Task: estimate the r2SCAN+rVV10 + SOC result for Hf_W with an adjacent Se vacancy in freestanding single-layer 2H-WSe₂ (remark: such values missed their lab check).
Answer: acceptor level (1-/0) above Ev 0.38 eV, acceptor level (1-/0) below Ec 1.03 eV, vacuum-referenced (0/-1) charge transition level -4.71 eV, double acceptor level (2-/1-) above Ev 1.24 eV, double acceptor level (2-/1-) below Ec 0.17 eV and vacuum-referenced (-1/-2) charge transition level -3.85 eV

Q: What does DFT-HSE06 give for N_O in amorphous In-Ga-Zn-O (In:Ga:Zn = 5:1:3) (4-fold O site, pre-defect distances 1.90/2.10 Å to Zn and 2.11/2.15 Å to In) (remark: a learned potential made the glass; not checked against measurements, and a related check on crystals missed; one site in one model)?
A: The transition level (1-/1+) above Ev is 1.56 eV.

Task: estimate the r2SCAN+rVV10 + SOC result for S_P in free-standing monolayer phosphorene (remark: such values missed their lab check).
Answer: donor level (0/1+) above Ev 0.00 eV, donor level (0/1+) below Ec 1.03 eV, vacuum-referenced (+1/0) charge transition level -5.19 eV, acceptor level (1-/0) above Ev 1.12 eV, acceptor level (1-/0) below Ec -0.09 eV and vacuum-referenced (0/-1) charge transition level -4.07 eV

Task: estimate the r2SCAN+rVV10 result for free-standing 2H-MoS₂ monolayer with Ba at the Mo site (remark: such values missed their lab check).
Answer: double acceptor level (2-/1-) above Ev 2.00 eV, double acceptor level (2-/1-) below Ec -0.23 eV and vacuum-referenced (-1/-2) charge transition level -4.16 eV

Task: estimate the DD-r2SCAN result for a vacant Zn site neighboring a N dopant on an O site in wurtzite ZnO (ground-state configuration in each charge state) (remark: not checked against measurements).
Answer: transition level (2-/1+) above Ev 2.16 eV, linear pressure coefficient of ε(+1/-2) − E_VBM -21 meV/GPa and linear pressure coefficient of E_CBM − ε(+1/-2) 37 meV/GPa

Q: What does DFT-r2SCAN give for Cl on C's site next to interstitial O in 4H-SiC [P63mc] (in its lowest form at each charge) (remark: not checked against measurements)?
A: The donor level (0/1+) above Ev is 2.12 eV, the linear pressure coefficient of ε(+1/0) − E_VBM is 2 meV/GPa and the linear pressure coefficient of E_CBM − ε(+1/0) is 0 meV/GPa.

Task: estimate the DFT-r2SCAN result for an extra Mg atom in amorphous Si2N2O (mean over cells' lowest sites) (remark: not checked against measurements; a learned potential made the glass; the guest binds to a flaw of the glass in some cells).
Answer: transition level (0/2+) above Ev 1.39 eV

Task: estimate the DD-RSH-CAM result for a Ti dopant on an Al site in CuAu-ordered Ga₀.₅Al₀.₅As [P4̄m2] (ordered alloy) (remark: less sure for a partly filled d or f shell; this method missed its lab check).
Answer: donor level (0/1+) above Ev 0.35 eV, donor level (0/1+) below Ec 1.69 eV, acceptor level (1-/0) above Ev 1.42 eV and acceptor level (1-/0) below Ec 0.61 eV

Task: estimate the DFT-HSE06 result for an interstitial Cr atom in ordered In₀.₇₅Al₀.₂₅As [P4̄3m] (ordered alloy) (remark: a lower state may be missing; spin-orbit coupling matters here, and is left out; less sure for a partly filled d or f shell; a charge may not be stable; this method missed its lab check).
Answer: double donor level (1+/2+) above Ev 0.09 eV and double donor level (1+/2+) below Ec 0.95 eV

Q: What does r2SCAN with HSE06 band edges give for a Ru dopant on a Ge site in hexagonal GeO₂ (remark: less sure for a partly filled d or f shell; the host's gap may be too narrow)?
A: The double donor level (1+/2+) above Ev is 1.67 eV, the double donor level (1+/2+) below Ec is 3.81 eV, the donor level (0/1+) above Ev is 2.97 eV and the donor level (0/1+) below Ec is 2.51 eV.

Q: What does DFT-HSE06 give for a Ta dopant on a Hf site in m-HfO₂ (total spin moment of 1 μB in the 0 charge state and 2 μB in the -1 charge state)?
A: The acceptor level (1-/0) above Ev is 5.19 eV and the acceptor level (1-/0) below Ec is 0.53 eV.

Task: estimate the r2SCAN+rVV10 result for free-standing 2H-MoTe₂ monolayer with Nb at the Mo site (remark: depends on the cell's size; such values missed their lab check).
Answer: donor level (0/1+) above Ev -0.21 eV, donor level (0/1+) below Ec 1.38 eV and vacuum-referenced (+1/0) charge transition level -5.29 eV

Task: estimate the r2SCAN+rVV10 + SOC result for Si on Sn's site in free-standing monolayer 1T-SnSe2 (remark: one charge is never the lowest in HSE06 (negative U); such values missed their lab check).
Answer: double donor level (1+/2+) above Ev -0.03 eV, double donor level (1+/2+) below Ec 1.11 eV, vacuum-referenced (+2/+1) charge transition level -6.32 eV, donor level (0/1+) above Ev -0.45 eV, donor level (0/1+) below Ec 1.53 eV and vacuum-referenced (+1/0) charge transition level -6.74 eV

Task: estimate the DFT-r2SCAN result for Ga on Si's site next to In on Si's site in diamond cubic Si [Fd-3m] (in its lowest form at each charge) (remark: the pair may not be bound; one charge would lose its carrier to a band).
Answer: double acceptor level (2-/1-) above Ev 0.87 eV, linear pressure coefficient of ε(-1/-2) − E_VBM -3 meV/GPa and linear pressure coefficient of E_CBM − ε(-1/-2) -15 meV/GPa

Q: What does DFT-HSE06 give for a Mo dopant on an Al site in MgAl₂O₄ spinel [Fd3̄m] (remark: less sure for a partly filled d or f shell; the host's gap may be too narrow)?
A: The acceptor level (1-/0) above Ev is 6.43 eV and the acceptor level (1-/0) below Ec is 0.75 eV.

Task: estimate the r2SCAN+rVV10 on r2SCAN geometries result for interstitial Sc in a-SiCN:H with 39 at.% H (averaged over cells with only the lowest-energy site of each counted) (remark: not checked against measurements; the glass is a bond-switching model).
Answer: transition level (1+/3+) above Ev 0.07 eV and donor level (0/1+) above Ev 2.62 eV

Q: What does DFT-HSE06 give for a Ca dopant on a Pb site in antiferroelectric PbZrO₃ (4h Wyckoff site, 8 O neighbours, mean distance 2.73 Å) (remark: the host's gap is unsure; the carriers may be the host's own)?
A: The transition level (0/2+) above Ev is 0.44 eV and the transition level (0/2+) below Ec is 3.45 eV.

Q: What does G0W0@r2SCAN + r2SCAN relaxation energies give for an interstitial Ru atom in rhombohedral YOF (remark: a lower state may be missing; less sure for a partly filled d or f shell; the host's gap may be too narrow; not converged with the cell's size; not checked against measurements)?
A: The double donor level (1+/2+) above Ev is 4.26 eV.

Q: What does DFT-HSE06 give for an Ag dopant on a Si site in beta-Si₃N₄ [P6₃/m] (total spin moment of 2 μB in the -1 charge state and 1 μB in the -2 charge state)?
A: The double acceptor level (2-/1-) above Ev is 1.89 eV and the double acceptor level (2-/1-) below Ec is 3.88 eV.

Q: What does DD-r2SCAN give for a Si-vacancy complex in diamond (C) (ground-state configuration in each charge state)?
A: The double acceptor level (2-/1-) above Ev is 2.39 eV, the linear pressure coefficient of ε(-1/-2) − E_VBM is 0 meV/GPa and the linear pressure coefficient of E_CBM − ε(-1/-2) is 5 meV/GPa.

Task: estimate the DFT-HSE06 result for an interstitial As atom in ordered Hf₀.₅Zr₀.₅O₂ [P2₁] (ordered alloy) (remark: a lower state may be missing; the host's gap may be too narrow; this method missed its lab check).
Answer: transition level (1+/3+) above Ev 3.09 eV, transition level (1+/3+) below Ec 2.66 eV, transition level (1-/1+) above Ev 3.63 eV and transition level (1-/1+) below Ec 2.11 eV

Q: What does HSEsol give for a Zn dopant on an Al site in α-Al₂O₃ (ground-state configuration in each charge state) (remark: not checked against measurements)?
A: The donor level (0/1+) above Ev is 0.56 eV, the linear pressure coefficient of ε(+1/0) − E_VBM is -1 meV/GPa and the linear pressure coefficient of E_CBM − ε(+1/0) is 50 meV/GPa.

Q: What does rev-vdW-DF2 give for the Bi adatom on free-standing penta-PdSe₂ monolayer (remark: such values missed their lab check)?
A: The donor level (0/1+) above Ev is 0.18 eV, the donor level (0/1+) below Ec is 1.21 eV, the vacuum-referenced (+1/0) charge transition level is -5.41 eV, the acceptor level (1-/0) above Ev is 1.19 eV, the acceptor level (1-/0) below Ec is 0.20 eV and the vacuum-referenced (0/-1) charge transition level is -4.41 eV.

Task: estimate the r2SCAN+rVV10 result for free-standing 2H-MoSe₂ monolayer with Cl at the Se site (remark: such values missed their lab check).
Answer: donor level (0/1+) above Ev 1.03 eV, donor level (0/1+) below Ec 0.54 eV, vacuum-referenced (+1/0) charge transition level -4.55 eV, acceptor level (1-/0) above Ev 1.75 eV, acceptor level (1-/0) below Ec -0.18 eV and vacuum-referenced (0/-1) charge transition level -3.83 eV